DFT results

crystal & space group & system & theory & remark & result \\
\hline
hafnon (hafnium(IV) silicate) & - & N dopant on an O site ($\mathrm{N_{O}}$), charge +3, spin 1, about C1 symmetry, nucleus: Hf with 8 O at 2.00 to 2.68 Å, 3.66 Å from the atom with the most spin & HSE06 & this charge is never the stable one; a lower, rearranged state exists; the isotropic part lacks core polarization & principal ¹⁷⁷Hf hyperfine value (smallest in size) 1.08 MHz; principal ¹⁷⁷Hf hyperfine value (middle in size) 1.19 MHz; principal ¹⁷⁷Hf hyperfine value (largest in size) 2.53 MHz \\
HfAl & Cmcm, orthorhombic & Al_Hf-V_Hf pair & r2SCAN & this method missed its lab check on diffusion in compounds; its lowest form is Al vacancy plus 2 × Al on Hf's site; a lower path may exist & migration barrier (along a) 1.84 eV; activation energy of diffusion, formation plus migration (along a, stoichiometric crystal at 300 °C) 5.93 eV; migration barrier counted from the lowest metastable state on its path (along a) 1.79 eV; migration barrier (along b) 2.19 eV; activation energy of diffusion, formation plus migration (along b, stoichiometric crystal at 300 °C) 6.28 eV; saddle-point energy relative to the unreconstructed defect (along b) 2.14 eV \\
α-cristobalite SiO$_2$(101) with single silanols (one OH per surface Si) at 4.9 per nm² & - & reaction O-AlMe2* + O3 → O-AlMe(CH2-OOOH)* (oxidant's insertion; following O-H* + AlMe3 → O-AlMe2* + CH4; the grafted Al is bonded to one O and one OH of the surface), in-plane supercell area 1.63 nm² & transition-state theory on r2SCAN+rVV10 & not checked against measurements; a lower path may exist; one determinant describes ozone poorly & log10 of the rate constant of crossing the barrier in s⁻¹ (from the adsorbed state, 300 °C) 7.8; log10 of the rate constant of crossing the barrier in s⁻¹ (from the adsorbed state, 400 °C) 8.5 \\
zinc blende AlN with Ga on 33.3% of the cation sites & - & stress-free, one quasi-random Al32Ga16N48 cell & r2SCAN+rVV10 & - & volume per cation site 21.39 Å³ \\
amorphous InGaZnO4 & - & Zn atom (with a share of the trapped electrons; neighbours O at 1.94 and 2.13 Å; H at 1.86 Å; nearest metal Ga at 2.46 Å; 1.75 Å from the defect) at an O vacancy holding one H (charge -1; as H on metal; the missing O was bonded to 1 In, 2 Ga and 1 Zn; nearest metals Zn at 1.8 Å, Ga at 2.2 Å, Ga at 2.4 Å, In at 2.5 Å and Ga at 2.9 Å) & LAK on r2SCAN geometries & such values missed their lab check; a learned potential made the glass; it may ionize in a larger cell; metals trap two of the electrons, and in HSE06 such forms are almost never as stable as charge +1; includes a lasting rearrangement of the glass; the sign means little, as η is near 1 & quadrupole coupling C_Q of ⁶⁷Zn -20.8 MHz; field-gradient asymmetry η 0.99 \\
aqueous cleavage of the Si-Si bond of Si(OH)-Si across the dimer of a nine-atom cage cut from Si(100) and capped with H (a cluster model of silicon) by HF & - & explicit solvation by 3 further H2O, 1 mol dm⁻³ etchant, by an associative mechanism & ωB97M-V/SMD//B3LYP-D4 & this method missed its lab check; in ωB97M-V/SMD it lies below a neighboring minimum, so is no barrier from that side & Gibbs energy of the first transition state relative to the separated reactants (Si-F forms and 2 H transfers, 25 °C) 51.2 kJ/mol \\
gaseous NHF2 & - & name: difluoroamine & ωB97X-D3(BJ) & - & zero-point energy 0.544 eV \\
rock-salt magnesium monoxide & - & Y dopant on a Mg site ($\mathrm{Y_{Mg}}$), charge +1, atom: O with 5 Mg at 2.05 to 2.16 Å and 1 Y at 2.19 Å, 2.2 Å from the defect & HSE06 ΔSCF on r2SCAN geometries & such values missed their lab check & core-level O 1s binding-energy shift (relative to the perfect crystal) 0.63 eV \\